Relaxed structures from a DFT study of ZnO (P63mc); wurtzite structure, under a constant hydrostatic pressure of 8 GPa, in tension along [2-1-10]

They can include metastable forms, forms that only their symmetry keeps from distorting, and reference structures, such as a clean host or a free molecule. Many lattices were held, and may come from another functional.

The crystal (ZnO), relaxed in r2SCAN with its tensile strain held at 1% and its other strains free, under a hydrostatic pressure of 8 GPa:
{"group": "Cmc2_1", "cell": {"a": 3.221, "b": 5.492, "c": 5.119}, "sites": [["O", "4a", 0, 0.1691, 0.6209], ["Zn", "4a", 0, 0.1671, 0.0021]]}

The crystal (ZnO), relaxed in r2SCAN with its tensile strain held at 2.5% and its other strains free, under a hydrostatic pressure of 8 GPa:
{"group": "Cmc2_1", "cell": {"a": 3.269, "b": 5.448, "c": 5.093}, "sites": [["O", "4a", 0, 0.3283, 0.1196], ["Zn", "4a", 0, 0.3312, 0.5034]]}

The crystal (ZnO), relaxed in r2SCAN with its tensile strain held at 5% and its other strains free, under a hydrostatic pressure of 8 GPa:
{"group": "Cmc2_1", "cell": {"a": 3.348, "b": 5.371, "c": 5.047}, "sites": [["O", "4a", 0, 0.323, 0.1173], ["Zn", "4a", 0, 0.3288, 0.5057]]}

The crystal (ZnO), relaxed in r2SCAN with its tensile strain held at 7.5% and its other strains free, under a hydrostatic pressure of 8 GPa:
{"group": "Cmc2_1", "cell": {"a": 3.428, "b": 5.286, "c": 4.997}, "sites": [["O", "4a", 0, 0.3175, 0.1148], ["Zn", "4a", 0, 0.3259, 0.5082]]}

The crystal (ZnO), relaxed in r2SCAN with its tensile strain held at 10% and its other strains free, under a hydrostatic pressure of 8 GPa:
{"group": "Cmc2_1", "cell": {"a": 3.508, "b": 5.19, "c": 4.947}, "sites": [["O", "4a", 0, 0.189, 0.6125], ["Zn", "4a", 0, 0.1771, 0.0105]]}

The crystal (ZnO), relaxed in r2SCAN with its tensile strain held at 12.5% and its other strains free, under a hydrostatic pressure of 8 GPa:
{"group": "Cmc2_1", "cell": {"a": 3.588, "b": 5.092, "c": 4.881}, "sites": [["O", "4a", 0, 0.3037, 0.1094], ["Zn", "4a", 0, 0.3197, 0.5136]]}

The crystal (ZnO), relaxed in r2SCAN with its tensile strain held at 15% and its other strains free, under a hydrostatic pressure of 8 GPa:
{"group": "Cmc2_1", "cell": {"a": 3.667, "b": 4.986, "c": 4.8}, "sites": [["O", "4a", 0, 0.2968, 0.395], ["Zn", "4a", 0, 0.3144, 0.982]]}

The crystal (ZnO), relaxed in r2SCAN with its tensile strain held at 13.13% and its other strains free, under a hydrostatic pressure of 8 GPa:
{"group": "Cmc2_1", "cell": {"a": 3.608, "b": 5.063, "c": 4.869}, "sites": [["O", "4a", 0, 0.1984, 0.6087], ["Zn", "4a", 0, 0.181, 0.0143]]}

The crystal (ZnO), relaxed in r2SCAN with its tensile strain held at 17.5% and its other strains free, under a hydrostatic pressure of 8 GPa:
{"group": "Cmc2_1", "cell": {"a": 3.747, "b": 4.885, "c": 4.654}, "sites": [["O", "4a", 0, 0.289, 0.4036], ["Zn", "4a", 0, 0.3077, 0.9734]]}

The crystal (ZnO), relaxed in r2SCAN with its tensile strain held at 13.75% and its other strains free, under a hydrostatic pressure of 8 GPa:
{"group": "Cmc2_1", "cell": {"a": 3.628, "b": 5.034, "c": 4.851}, "sites": [["O", "4a", 0, 0.2003, 0.6078], ["Zn", "4a", 0, 0.1822, 0.0152]]}

The crystal (ZnO), relaxed in PBEsol with its tensile strain held at 1% and its other strains free, under a hydrostatic pressure of 8 GPa:
{"group": "Cmc2_1", "cell": {"a": 3.21, "b": 5.475, "c": 5.117}, "sites": [["O", "4a", 0, 0.1686, 0.6214], ["Zn", "4a", 0, 0.1675, 0.0016]]}

The crystal (ZnO), relaxed in PBEsol with its tensile strain held at 2.5% and its other strains free, under a hydrostatic pressure of 8 GPa:
{"group": "Cmc2_1", "cell": {"a": 3.258, "b": 5.431, "c": 5.093}, "sites": [["O", "4a", 0, 0.3284, 0.1201], ["Zn", "4a", 0, 0.3311, 0.5029]]}

The crystal (ZnO), relaxed in PBEsol with its tensile strain held at 5% and its other strains free, under a hydrostatic pressure of 8 GPa:
{"group": "Cmc2_1", "cell": {"a": 3.337, "b": 5.349, "c": 5.05}, "sites": [["O", "4a", 0, 0.1773, 0.6181], ["Zn", "4a", 0, 0.171, 0.0049]]}

The crystal (ZnO), relaxed in PBEsol with its tensile strain held at 7.5% and its other strains free, under a hydrostatic pressure of 8 GPa:
{"group": "Cmc2_1", "cell": {"a": 3.417, "b": 5.267, "c": 5.004}, "sites": [["O", "4a", 0, 0.1834, 0.6158], ["Zn", "4a", 0, 0.1732, 0.0072]]}

The crystal (ZnO), relaxed in PBEsol with its tensile strain held at 10% and its other strains free, under a hydrostatic pressure of 8 GPa:
{"group": "Cmc2_1", "cell": {"a": 3.496, "b": 5.176, "c": 4.953}, "sites": [["O", "4a", 0, 0.1904, 0.6134], ["Zn", "4a", 0, 0.1753, 0.0096]]}

The crystal (ZnO), relaxed in PBEsol with its tensile strain held at 12.5% and its other strains free, under a hydrostatic pressure of 8 GPa:
{"group": "Cmc2_1", "cell": {"a": 3.576, "b": 5.074, "c": 4.895}, "sites": [["O", "4a", 0, 0.1978, 0.6107], ["Zn", "4a", 0, 0.1783, 0.0123]]}

The crystal (ZnO), relaxed in PBEsol with its tensile strain held at 17.5% and its other strains free, under a hydrostatic pressure of 8 GPa:
{"group": "Cmc2_1", "cell": {"a": 3.734, "b": 4.234, "c": 5.011}, "sites": [["O", "4a", 0, 0.2506, 0.6156], ["Zn", "4a", 0, 0.2509, 0.0074]]}

The crystal (ZnO), relaxed in PBEsol with its tensile strain held at 16.25% and its other strains free, under a hydrostatic pressure of 8 GPa:
{"group": "Cmc2_1", "cell": {"a": 3.695, "b": 4.849, "c": 4.821}, "sites": [["O", "4a", 0, 0.2121, 0.6072], ["Zn", "4a", 0, 0.1874, 0.0158]]}

The crystal (ZnO), relaxed in PBEsol with its tensile strain held at 15.62% and its other strains free, under a hydrostatic pressure of 8 GPa:
{"group": "Cmc2_1", "cell": {"a": 3.675, "b": 4.898, "c": 4.831}, "sites": [["O", "4a", 0, 0.2909, 0.1076], ["Zn", "4a", 0, 0.3146, 0.5154]]}

The crystal (ZnO), relaxed in PBEsol with its tensile strain held at 15.31% and its other strains free, under a hydrostatic pressure of 8 GPa:
{"group": "Cmc2_1", "cell": {"a": 3.665, "b": 4.931, "c": 4.831}, "sites": [["O", "4a", 0, 0.2928, 0.3923], ["Zn", "4a", 0, 0.3161, 0.9847]]}

The crystal (ZnO), relaxed in PBEsol with its tensile strain held at 14.24% and its other strains free, under a hydrostatic pressure of 8 GPa:
{"group": "Cmc2_1", "cell": {"a": 3.631, "b": 4.998, "c": 4.85}, "sites": [["O", "4a", 0, 0.2971, 0.1084], ["Zn", "4a", 0, 0.3184, 0.5146]]}

The crystal (ZnO), relaxed in PBEsol with its tensile strain held at 15% and its other strains free, under a hydrostatic pressure of 8 GPa:
{"group": "Cmc2_1", "cell": {"a": 3.655, "b": 4.945, "c": 4.842}, "sites": [["O", "4a", 0, 0.2064, 0.6082], ["Zn", "4a", 0, 0.1831, 0.0148]]}

The crystal (ZnO), relaxed in PBEsol with its tensile strain held at 14.62% and its other strains free, under a hydrostatic pressure of 8 GPa:
{"group": "Cmc2_1", "cell": {"a": 3.643, "b": 4.967, "c": 4.849}, "sites": [["O", "4a", 0, 0.2951, 0.3914], ["Zn", "4a", 0, 0.3177, 0.9856]]}

The crystal (ZnO), relaxed in RPBE with its tensile strain held at 1% and its other strains free, under a hydrostatic pressure of 8 GPa:
{"group": "Cmc2_1", "cell": {"a": 3.287, "b": 5.608, "c": 5.232}, "sites": [["O", "4a", 0, 0.1686, 0.6211], ["Zn", "4a", 0, 0.1674, 0.0019]]}

The crystal (ZnO), relaxed in RPBE with its tensile strain held at 2.5% and its other strains free, under a hydrostatic pressure of 8 GPa:
{"group": "Cmc2_1", "cell": {"a": 3.336, "b": 5.566, "c": 5.208}, "sites": [["O", "4a", 0, 0.1714, 0.8801], ["Zn", "4a", 0, 0.1687, 0.4969]]}

The crystal (ZnO), relaxed in RPBE with its tensile strain held at 5% and its other strains free, under a hydrostatic pressure of 8 GPa:
{"group": "Cmc2_1", "cell": {"a": 3.417, "b": 5.493, "c": 5.167}, "sites": [["O", "4a", 0, 0.1763, 0.618], ["Zn", "4a", 0, 0.1707, 0.005]]}

The crystal (ZnO), relaxed in RPBE with its tensile strain held at 7.5% and its other strains free, under a hydrostatic pressure of 8 GPa:
{"group": "Cmc2_1", "cell": {"a": 3.499, "b": 5.414, "c": 5.123}, "sites": [["O", "4a", 0, 0.1819, 0.616], ["Zn", "4a", 0, 0.1725, 0.007]]}

The crystal (ZnO), relaxed in RPBE with its tensile strain held at 10% and its other strains free, under a hydrostatic pressure of 8 GPa:
{"group": "Cmc2_1", "cell": {"a": 3.58, "b": 5.328, "c": 5.076}, "sites": [["O", "4a", 0, 0.1883, 0.886], ["Zn", "4a", 0, 0.1741, 0.491]]}

The crystal (ZnO), relaxed in RPBE with its tensile strain held at 12.5% and its other strains free, under a hydrostatic pressure of 8 GPa:
{"group": "Cmc2_1", "cell": {"a": 3.661, "b": 5.237, "c": 5.021}, "sites": [["O", "4a", 0, 0.1949, 0.6117], ["Zn", "4a", 0, 0.1763, 0.0113]]}

The crystal (ZnO), relaxed in RPBE with its tensile strain held at 15% and its other strains free, under a hydrostatic pressure of 8 GPa:
{"group": "Cmc2_1", "cell": {"a": 3.743, "b": 5.135, "c": 4.961}, "sites": [["O", "4a", 0, 0.2018, 0.6092], ["Zn", "4a", 0, 0.1793, 0.0138]]}

The crystal (ZnO), relaxed in RPBE with its tensile strain held at 17.5% and its other strains free, under a hydrostatic pressure of 8 GPa:
{"group": "Cmc2_1", "cell": {"a": 3.824, "b": 5.001, "c": 4.897}, "sites": [["O", "4a", 0, 0.2093, 0.8939], ["Zn", "4a", 0, 0.1855, 0.4831]]}

The crystal (ZnO), relaxed in RPBE with its tensile strain held at 16.25% and its other strains free, under a hydrostatic pressure of 8 GPa:
{"group": "Cmc2_1", "cell": {"a": 3.783, "b": 5.066, "c": 4.936}, "sites": [["O", "4a", 0, 0.2058, 0.6081], ["Zn", "4a", 0, 0.1821, 0.0149]]}
